compound  space group  system  theory  remark  result
Sn4PbS2Se3  Imm2  at 2 GPa  r2SCAN meta-GGA  -  lattice constant a 4.171 Å; lattice constant b 5.905 Å; lattice constant c 20.86 Å; density 6.357 g/cm³; mean distance to the nearest neighbour 2.917 Å; shortest distance from Pb to its first shell of neighbours 2.951 Å
Au3Al2GaSe6  #12  -  GGA-PBEsol  -  highest zone-centre vibration of the computed cell 341.9 cm⁻¹; energy of mixing from AuAlSe2 and AuGaSe2 in the R-3m structure 1.006 meV/atom
Zr4WCr  P4/mmm  -  GGA-PBEsol  without LO-TO splitting  top optical phonon 200 cm-1
PdZn3  #194  -  optB86b-vdW  -  density of states within about 0.2 eV of the Fermi level 0.293 states/eV per atom
LaEr2In  #123  -  MACE-MPA-0 (machine-learned potential)  -  shear modulus (Hill average) 27.72 GPa; Young's modulus (Hill average) 70.56 GPa; elastic constant C11 86.11 GPa; elastic constant C12 24.24 GPa; elastic constant C13 42.41 GPa; elastic constant C33 75.83 GPa
PdAgN2  #166  -  MACE-MPA-0 (machine-learned potential)  -  lowest optical phonon at the zone centre (negative if imaginary) 77.15 cm⁻¹
ZnSeF  #5  (001) biaxial strain, ε = +1.6%  MACE-MPA-0+D3(BJ) (machine-learned potential)  without LO-TO splitting  top optical phonon 430 cm-1
La2PtAu  P4/mmm  -  SCAN  -  energy of formation -1.13 eV/atom